Computed values

At the r²SCAN+SOC level, the (110) facet of cubic GaCuPdHf (space group No. 216) (6.6 Å thick) shows a calculated band-gap energy of 0.00 eV.

At the PET-OMat-S (machine-learned potential) level, the (11-20) facet of rhombohedral FeNi3 (space group No. 166) (6.2 Å thick) shows a surface energy γ of 2.38 J/m².